DFT results

alpha-quartz SiO2 (P3221), Si-site B neighboring Si-site Hf, q = 0, S = 1/2, approximately C1 symmetry by hybrid DFT (HSE06) -> sum of B atomic spin populations -0.01 electrons, sum of Hf atomic spin populations 0.00 electrons, sum of O atomic spin populations 1.01 electrons, sum of Si atomic spin populations 0.00 electrons
4H-SiC, C-site B neighboring Si-site Be, 4H polytype, Si(h) and C(k) sites, q = 0, S = 1/2, symmetry ~Cs by r2SCAN on HSE06 geometries (remark: this charge is never the stable one; probably depends on the cell's size) -> sum of B atomic spin populations 0.12 electrons, sum of Be atomic spin populations 0.01 electrons, sum of C atomic spin populations 0.80 electrons, sum of Si atomic spin populations 0.07 electrons
c-Si, substitutional B dopant neighboring a substitutional Te dopant, charge state 0, total spin 1/2, point group approx. Cs by PBEsol on HSE06 geometries (remark: the cell is far too small for this state; sensitive to the k-mesh) -> sum of B atomic spin populations 0.04 electrons, sum of Si atomic spin populations 0.94 electrons, sum of Te atomic spin populations 0.02 electrons